Calculated properties

r2SCAN+D3(BJ) run on monoclinic In3GaSe3S in #6, sheet, 1 layer (remark: doubtful) finished: electron affinity = 4.08 eV
GGA-PBEsol run on In2AlAs2Sb in I-4m2, (100) surface, 4.3 Å film finished: E_vac − E_VBM = 4.82 eV
PBE0 run on SrSnO3 in Imma, Si substituting for O (3-fold site), 1 in 18 finished: calculated highest occupied to lowest unoccupied eigenvalue gap = 1.581 eV
HSE06@PBE run on 2H-tin disulfide in #164, sheet, 2 layers finished: calculated minimum vertical band gap = 2.630 eV; vs experimental value: bulk SnS2 (CdI2 type, P-3m1): smallest direct gap 2.88 eV (single crystal, forbidden direct transitions, optical absorption)
r²SCAN run on hexagonal Nb2WCN2 in #187, (11-20) surface, 5.9 Å film finished: average nearest-neighbour interatomic distance = 2.094 Å, z_max − z_min of the slab's atomic positions = 4.321 Å, shortest interatomic distance = 1.989 Å
GGA-PBEsol run on Hf4InC2Sb in P-6m2 finished: bulk modulus B0 = 146 GPa
HISS run on rhombohedral Ba2Pt2Al in #166, (11-20) surface, 6.5 Å film finished: work function φ = 2.30 eV
r²SCAN run on In5AlAs3Sb3 in P3m1 finished: lattice parameter a = 4.438 Å, unit cell dimension c = 21.72 Å
LDA run on monoclinic HCuOF in #14 (remark: doubtful: the run may have ended in a false, metastable or unconverged electronic or spin state) finished: maximum spin magnetic moment on a single atom = 0.000 μ_B
AM05 run on YAgS2 in P3m1, neutral S-on-Ag antisite, 36-atom cell, from the pure elements (remark: doubtful: it includes the strain energy of another functional's geometry) finished: E_f = 1.46 eV
PBE0 run on hexagonal barium titanate in #194 finished: calculated widest band gap in the vicinity of the Fermi level = 4.065 eV, calculated highest occupied to lowest unoccupied eigenvalue gap = 4.065 eV; vs experimental value: BaTiO3 (tetragonal perovskite): band gap 3.2 eV (approximate value)
GGA-PBEsol run on hexagonal LaNi2Ag3 in #191, Ni-site Mn (Mn_{Ni}), 1 in 12 finished: density of states within about 0.4 eV of the Fermi energy = 0.548 states/eV per atom, spin polarisation near the Fermi level = -10.13 %, total spin magnetic moment of the cell = 4.024 μ_B, maximum spin magnetic moment on a single atom = 3.734 μ_B
GGA-PBEsol run on rhombohedral Sc2SiSe in #166, (11-20) surface, 11.3 Å film finished: surface energy γ = 1.41 J m⁻²
HSE run on trigonal BaIrGeO6 in #149, (11-20) surface, 7.7 Å film (remark: not the ground state) finished: maximum spin magnetic moment on a single atom = 1.299 μ_B
r²SCAN run on cubic Fr2NaRhF6 in #225, F-site Cl (Cl_{F}), 1 in 18 finished: lattice parameter a = 9.002 Å, average nearest-neighbor distance at the doped site = 2.293 Å, volume change per atom = 4.747 %
HSE run on tetragonal Ba2TiSe4 in #139, (100) surface, 4.9 Å film finished: electron affinity = 3.20 eV